{"formula": "ferroelectric o-phase (Pca21) ZrO₂ (001) layer between two grounded Ti-terminated TiN (111) contacts", "case": "8 cation planes thick, rock-salt TiN strained to fit the film, abrupt single-domain model, polarization counted from cubic fluorite, with 1/2 O added and 1/2 H added for each outermost cation at its top interface, polarized away from the top interface", "xc": "LDA on r2SCAN+rVV10 geometries", "remark": "not checked against measurements; a band edge is near the Fermi level in r2SCAN+rVV10, so carriers may spill into the film", "normal component of the electric field within the film (negative if directed against the polarisation) [MV/cm]": -2.7}